Calculated properties

| formula | space group | method | result |
|---|---|---|---|
| Ti$_3$W$_3$Al$_2$C$_4$ | P3m1, No. 156 | GGA-PBEsol | elastic constant C33 359.3 GPa; elastic constant C44 148.3 GPa; Poisson's ratio (Hill average) 0.234 |
| Y2SnC | P63/mmc | GGA-PBEsol | elastic constant C33 159.3 GPa; elastic constant C44 51.47 GPa; Poisson's ratio (Hill average) 0.246; longitudinal speed of sound in a polycrystal 5.102 km/s; transverse speed of sound in a polycrystal 2.963 km/s; elastic Debye temperature 350.4 K |
| Pt$_4$Cu$_3$Sn | I4/mmm, No. 139 | GGA-PBEsol | elastic constant C33 254.1 GPa; elastic constant C44 89.47 GPa; Poisson's ratio (Hill average) 0.357; longitudinal speed of sound in a polycrystal 4.392 km/s; transverse speed of sound in a polycrystal 2.071 km/s; elastic Debye temperature 286.6 K |
| Ga$_2$PbBr$_6$ | R3, No. 146 | r2SCAN+D3(BJ) | elastic constant C33 18.84 GPa; elastic constant C44 3.68 GPa; Poisson's ratio (Hill average) 0.282 |
| Sc$_5$Ti$_3$N$_8$ | R$\bar{3}$m, No. 166 | HISS | elastic constant C33 551.9 GPa; elastic constant C44 204.7 GPa; Poisson's ratio (Hill average) 0.188 |
| Zr$_2$Ni$_3$CuGa$_2$ | P3m1, No. 156 | GGA-PBEsol | elastic constant C33 266.8 GPa; elastic constant C44 63.13 GPa; Poisson's ratio (Hill average) 0.306; longitudinal speed of sound in a polycrystal 5.625 km/s; transverse speed of sound in a polycrystal 2.976 km/s; elastic Debye temperature 407.7 K |
| YIr$_2$GaSi | P4/nmm, No. 129 | GGA-PBEsol | elastic constant C33 242.3 GPa; elastic constant C44 55.26 GPa; Poisson's ratio (Hill average) 0.367; longitudinal speed of sound in a polycrystal 4.707 km/s; transverse speed of sound in a polycrystal 2.157 km/s; elastic Debye temperature 282.1 K |
| MgPb3Sn2Se6 | P3m1 | GGA-PBEsol | elastic constant C33 83.12 GPa; elastic constant C44 44.74 GPa; Poisson's ratio (Hill average) 0.275 |